Simulation summary

1. amorphous SiO2 with 4.1 Si-CH3 per nm², O atom (in C2H4O2; bonded to C, and to Si of the surface) of reacted acetic acid (turned into C3H7O2 (with CH3 from the slab, on Si)), coverage 0.69 per nm²: r2SCAN+rVV10 (remark: one small patch, and a learned potential made the glass; other products may be lower) bond length d(O-C) 1.45 Å, O–Si(surf) bond length 1.62 Å, z coordinate relative to the highest non-hydrogen atom of the slab without adsorbate -0.8 Å